First-principles data

IrCo₃Ag₄Te₈ (space group R3̄m) was studied in r²SCAN+rVV10, where its DOS within ~0.4 eV of EF equals 0.306 states/eV per atom.